According to r2SCAN, a neutral S antisite on the Cd site (SCd) in tetragonal Pb$_{2}$CdSSe$_{2}$ [I4mm] (30-site supercell) has a mean radial displacement of the defect's first coordination shell (positive outward) of 0.217 angstrom and a max. displacement of host atoms of 0.340 angstrom.